* free-standing HfO2 slab (parent phase: monoclinic P21/c, orientation: (-111), cation layers: 6), bare, doped with 1 Ti for Hf per 44 Å² cell, dopants in the middle layers: LDA on r2SCAN+rVV10 geometries (remark: not checked against measurements) solution energy relative to rutile TiO2 and monoclinic HfO2 0.340 eV per Ti, magnitude of the change in the vacuum-level step ΔE_vac due to doping 0.10 eV
* free-standing Hf0.5Zr0.5O2 slab (parent phase: monoclinic P21/c, orientation: (-111), cation layers: 6), Hf and Zr in alternate planes, bare, doped with 1 Ti for Hf per 44 Å² cell, dopants in the second cation layer: r2SCAN+rVV10 (remark: not checked against measurements) solution energy relative to rutile TiO2 and monoclinic HfO2 0.363 eV per Ti, ΔE_vac(doped) − ΔE_vac(undoped) with ΔE_vac taken as dopant-side face minus far face 0.06 eV
* a free-standing (100) film of 6 cation layers cut from polar orthorhombic (Pca21) ZrO2, polar axis c, 1×2 cell, bare, doped with 1 Ti for Zr per 51 Å² cell, dopants in the outermost cation layer: one-shot HSE06 on r2SCAN+rVV10 orbitals and geometries (remark: not checked against measurements) solution energy relative to rutile TiO2 and monoclinic ZrO2 -0.654 eV per Ti